DFT results

Na$_2$Nb$_3$S$_6$ (R32) (uniaxial strain ε = -1% along [0001]) was studied in PBEsol (remark: doubtful), where its DOS within ~0.4 eV of E$_F$ equals 0.291 states/eV per atom.
Au3Ag5Sn8 (Pm) was studied in r2SCAN+SOC, where its DOS within ~0.4 eV of E$_F$ equals 0.326 states/eV per atom.
Ta$_2$NbWSe$_8$ (P$\bar{1}$) was studied in PBE, where its DOS within ~0.4 eV of E$_F$ equals 0.622 states/eV per atom.
Ge$_{11}$C (P3m1) was studied in PBEsol, where its DOS within ~0.4 eV of E$_F$ equals 0.092 states/eV per atom.
Hf$_3$Zr$_2$S$_5$Te$_5$ (P3m1) ((0001) biaxial strain, ε = +1%) was studied in LDA (remark: doubtful), where its DOS within ~0.4 eV of E$_F$ equals 0.212 states/eV per atom.
Within r2SCAN, CuAuSb (P4/nmm) is found to have a DOS within ~0.4 eV of E$_F$ of 0.350 states/eV per atom.
Within PBEsol, HfZrTiN$_3$ (C2/m) is found to have a DOS within ~0.4 eV of E$_F$ of 0.370 states/eV per atom and a total-energy difference E − E(ordered Imm2) of 0.087 meV atom⁻¹.
Within vdW-DF-cx, Sn4ZrSe9Te (P3m1) is found to have a DOS within ~0.4 eV of E$_F$ of 0.164 states/eV per atom.
NbSeTe (P3m1) ((0001) biaxial strain, ε = +0.75%) was studied in LDA (remark: doubtful), where its DOS within ~0.4 eV of E$_F$ equals 0.755 states/eV per atom.
ReS8W3 (P-6m2) (at 1.5 GPa) was studied in r2SCAN, where its DOS within ~0.4 eV of E$_F$ equals 0.232 states/eV per atom.
Within SCAN, HfTa3Si4 (Pmma) (at 6 GPa) is found to have a DOS within ~0.4 eV of E$_F$ of 0.372 states/eV per atom.
Within r2SCAN+rVV10, GaAl$_2$B$_3$N$_6$ (P3m1) (under 4 GPa) is found to have a DOS within ~0.4 eV of E$_F$ of 0.032 states/eV per atom.